DFT results

[PBEsol ΔSCF on r2SCAN+rVV10 geometries] bare CoSi2(111), ending in a Si-Co-Si trilayer, Br atom (bonded to Si and Co of the surface; one of 2 alike) of reacted SiBr4 (split into Br2Si (on Co and Si) and 2 × Br (on Co and Si)), coverage 0.91 per nm² (remark: not checked against measurements; other products may be lower): ΔBE(Br 3d5/2) vs. Br bonded to Si in SiBr4(g) (adsorbate-free surface work function Φ added) = -2.31 eV